4H-silicon carbide, pair made of a beryllium substitutional on silicon and a vanadium substitutional on silicon, 4H polytype, charge -2, spin 1/2, on the hexagonal site of Si and the quasi-cubic site of Si, about Cs symmetry, nucleus: Be with 4 C at 1.88 to 1.96 Å, part of the defect, 2.9 Å from the atom with the most spin by HSE06 -> ⁹Be hyperfine tensor principal value of least absolute size -0.19 MHz, middle in absolute value of the three ⁹Be principal hyperfine couplings 0.90 MHz, ⁹Be hyperfine tensor principal value of greatest absolute size 1.31 MHz
h-boron nitride [P63/mmc], beryllium-silicon pair (BeB–SiB), at the measured lattice, charge +1, spin 1/2, about C1 symmetry, nucleus: Be with 3 N at 1.55 to 1.58 Å, part of the defect, 1.58 Å from the atom with the most spin by HSE06 -> ⁹Be hyperfine tensor principal value of least absolute size 1.79 MHz, middle in absolute value of the three ⁹Be principal hyperfine couplings 4.76 MHz, ⁹Be hyperfine tensor principal value of greatest absolute size 4.94 MHz